Calculated properties

[HSE06 + transition-state theory with a kT/h prefactor] an O vacancy near the interface of amorphous SiO2 on amorphous InGaZnO4, 2.2 Å into the amorphous InGaZnO4 from interface 1, total charge +1, reaction: H in the O vacancy → the vacancy + H on a nearby anion (remark: one path at one site in one model; an end point may not be fully relaxed; may include a change elsewhere in the stack; the products have a lower arrangement; not checked against measurements): log10 of the ZPE-corrected reverse rate constant in s⁻¹ at 125 °C = -1.3, log10 of the ZPE-corrected reverse rate constant in s⁻¹ at 400 °C = 4.8
[r²SCAN + transition-state theory with a kT/h prefactor] an As dangling bond (backed by one Al, one Ga and one In) near the interface of Al2O3 on As-terminated In0.5Ga0.5As(001), 1.1 Å into the In0.5Ga0.5As from interface 1, the upper As-terminated (001) face of In0.5Ga0.5As against Al2O3, total charge 0, reaction: among the atoms of As• + HF, a step that breaks F-H and forms As-H (remark: one path at one site in one model; a more direct path may be much lower; not checked against measurements): log10 of the ZPE-corrected reverse rate constant in s⁻¹ at 125 °C = 4.2, log10 of the ZPE-corrected reverse rate constant in s⁻¹ at 400 °C = 8.0
[HSE06 + transition-state theory with a kT/h prefactor] V_O defect in the interface region of Si4O5N2 on Si(001), 0.3 Å into the amorphous Si4O5N2 from interface 1, total charge 0, reaction: Si-Si + NH3 → Si-NH2 + H-Si (remark: one path at one site in one model; an end point may not be fully relaxed; more than one step, with one saddle converged; not checked against measurements): log10 of the ZPE-corrected reverse rate constant in s⁻¹ at 125 °C = -21.8, log10 of the ZPE-corrected reverse rate constant in s⁻¹ at 400 °C = -7.4
[HSE06 + transition-state theory with a kT/h prefactor] O vacancy near the interface of amorphous Al2O3 on bixbyite In2O3(001), 1.2 Å into the amorphous Al2O3 from interface 1, total charge +2, reaction: H in the O vacancy + H on a nearby anion → the vacancy + H2 (remark: one path at one site in one model; not checked against measurements): log10 of the ZPE-corrected reverse rate constant in s⁻¹ at 125 °C = 8.0, log10 of the ZPE-corrected reverse rate constant in s⁻¹ at 400 °C = 10.2
[r²SCAN+rVV10 + transition-state theory with a kT/h prefactor] O vacancy near the amorphous HfO2/amorphous In3GaZn2O8 interface, 1.4 Å into the amorphous HfO2 from interface 2, total charge 0, reaction: the O vacancy + H2 → 2 H on its cations (remark: one path at one site in one model; the H2 is bound to the site; not checked against measurements): log10 of the ZPE-corrected reverse rate constant in s⁻¹ at 125 °C = -3.0, log10 of the ZPE-corrected reverse rate constant in s⁻¹ at 400 °C = 3.7
[r²SCAN + transition-state theory with a kT/h prefactor] V_N defect in the interface region of Si2N2O on Si(001), 1.4 Å into the amorphous Si2N2O from interface 1, total charge +2, reaction: H in the N vacancy → the vacancy + H on a nearby anion (remark: one path at one site in one model; the products have a lower arrangement; not checked against measurements): log10 of the ZPE-corrected reverse rate constant in s⁻¹ at 125 °C = 7.9, log10 of the ZPE-corrected reverse rate constant in s⁻¹ at 400 °C = 10.2
[HSE06 + transition-state theory with a kT/h prefactor] O vacancy near the interface of monoclinic HfO2 with its (001) face on amorphous SiO2, 6.0 Å into the amorphous SiO2 from interface 1, total charge 0, reaction: Si-Si + H2 → Si-H + H-Si (remark: one path at one site in one model; an end point may not be fully relaxed; not checked against measurements): log10 of the ZPE-corrected reverse rate constant in s⁻¹ at 125 °C = -17.4, log10 of the ZPE-corrected reverse rate constant in s⁻¹ at 400 °C = -4.8
[HSE06 + transition-state theory with a kT/h prefactor] dangling bond of C3≡Si• type near the SiO2 interface with both polar faces of 4H-SiC (model 3), 0.6 Å into the 4H-SiC from interface 1, the Si face, (0001), of 4H-SiC against SiO2, total charge +1, reaction: Si-H + H on an anion → bare Si + H2 (remark: one path at one site in one model; this method missed its lab check): log10 of the ZPE-corrected reverse rate constant in s⁻¹ at 125 °C = 7.2, log10 of the ZPE-corrected reverse rate constant in s⁻¹ at 400 °C = 9.7
[HISS + transition-state theory with a kT/h prefactor] regular Ga-O bond near the interface of amorphous Al2O3 on β-Ga2O3(-201), 1.8 Å into the β-Ga2O3 from interface 1, total charge 0, reaction: Ga-O + H2 → Ga-H + H-O (remark: one path at one site in one model; the products have a lower arrangement; not checked against measurements): log10 of the ZPE-corrected reverse rate constant in s⁻¹ at 125 °C = 10.5, log10 of the ZPE-corrected reverse rate constant in s⁻¹ at 400 °C = 11.7
[RPBE + transition-state theory with a kT/h prefactor] an N dangling bond (backed by two Si) near the interface of Si3N4 on the polar faces of GaN, 3.3 Å into the amorphous Si3N4 from interface 2, the N face, (000-1), of GaN against Si3N4, total charge 0, reaction: N-H → bare N + H on a nearby anion (remark: one path at one site in one model; not checked against measurements): log10 of the ZPE-corrected reverse rate constant in s⁻¹ at 125 °C = 10.2, log10 of the ZPE-corrected reverse rate constant in s⁻¹ at 400 °C = 11.5
[HSE06 + transition-state theory with a kT/h prefactor] a regular O atom near the interface of amorphous Al2O3 on amorphous In3GaZn2O8, 0.6 Å into the amorphous In3GaZn2O8 from interface 2, total charge +1, reaction: O-H → H on another O, sought towards the channel's middle (remark: one path at one site in one model; not checked against measurements): log10 of the ZPE-corrected reverse rate constant in s⁻¹ at 125 °C = 5.8, log10 of the ZPE-corrected reverse rate constant in s⁻¹ at 400 °C = 9.0
[RPBE + transition-state theory with a kT/h prefactor] an O vacancy near the interface of amorphous SiO2 on monolayer MoS2, 2.5 Å into the amorphous SiO2 from interface 1, total charge 0, reaction: Si-Si + H2O → Si-OH + H-Si (remark: one path at one site in one model; not checked against measurements): log10 of the ZPE-corrected reverse rate constant in s⁻¹ at 125 °C = -25.1, log10 of the ZPE-corrected reverse rate constant in s⁻¹ at 400 °C = -9.3
[HISS + transition-state theory with a kT/h prefactor] a Si dangling bond (backed by two Ge and one O) near the interface of HfO2/SiO2 on Si0.75Ge0.25(001) strained to Si, 0.4 Å into the Si0.75Ge0.25 from interface 4, the lower (001) face of Si0.75Ge0.25 against SiO2, total charge 0, reaction: among the atoms of Si-Cl + H2O, a step that breaks Si-Cl and forms Si-O, Hf-Cl and Cl-H (remark: one path at one site in one model; a more direct path may be much lower; not checked against measurements): log10 of the ZPE-corrected reverse rate constant in s⁻¹ at 125 °C = -7.6, log10 of the ZPE-corrected reverse rate constant in s⁻¹ at 400 °C = 1.0
[r²SCAN + transition-state theory with a kT/h prefactor] O vacancy near the amorphous Al2O3/amorphous InGa3Zn2O8 interface, 2.6 Å into the amorphous InGa3Zn2O8 from interface 1, total charge +1, reaction: H in the O vacancy → the vacancy + H on a nearby anion (remark: one path at one site in one model; the products have a lower arrangement; not checked against measurements): log10 of the ZPE-corrected reverse rate constant in s⁻¹ at 125 °C = 5.2, log10 of the ZPE-corrected reverse rate constant in s⁻¹ at 400 °C = 8.6
[LC-ωPBE + transition-state theory with a kT/h prefactor] Si dangling bond with two Si and one O back bonds near the interface of Si(001) with a HfO2/SiO2 stack, 0.5 Å into the Si from interface 4, the lower (001) face of Si against SiO2, total charge 0, reaction: Si• + H2O → Si-OH + H (remark: one path at one site in one model; the released atom ends up bonded, not free; not checked against measurements): log10 of the ZPE-corrected reverse rate constant in s⁻¹ at 125 °C = -8.9, log10 of the ZPE-corrected reverse rate constant in s⁻¹ at 400 °C = 0.2
[r²SCAN + transition-state theory with a kT/h prefactor] dangling bond on a Si atom back-bonded to three Si, near the interface between SiO2 and Si-strained Si0.75Ge0.25(001), 0.8 Å into the Si0.75Ge0.25 from interface 2, total charge 0, reaction: Si• + H2O → Si-OH + H (remark: one path at one site in one model; the bonds that change differ from those named; the released atom ends up bonded, not free; not checked against measurements): log10 of the ZPE-corrected reverse rate constant in s⁻¹ at 125 °C = 1.8, log10 of the ZPE-corrected reverse rate constant in s⁻¹ at 400 °C = 6.6